When rhombohedral Pb2SSe [R-3m] (-0.75% biaxial strain parallel to (0001)) is calculated with PET-MAD-S 1.6 (machine-learned potential), the lowest zone-center optical phonon frequency (negative if imaginary) is 46.44 cm^-1.

When rhombohedral AlBiSe3 [R-3c] (same cell size and shape as YAlSe3) is calculated with DFT-LDA, the calculated VBM–CBM gap is 0.00 eV.

We ran DFT (PBEsol) on trigonal GaBP2 [P3m1] and found that its volume per atom is 15.6 Å³/atom.

When trigonal MoWN2 [P3m1] ((0001) in-plane biaxial strain of +2%, no out-of-plane cell relaxation) is calculated with DFT (PBE), the average DOS within approximately ±0.4 eV of the Fermi level is 0.401 states/eV per atom and the avg. in-plane stress (+ = tension) is 13.31 GPa.